Task: estimate the DFT (r2SCAN) result for GaRh7 (Fm-3m).
Answer: share of the equilibrium shape on {100} 13 %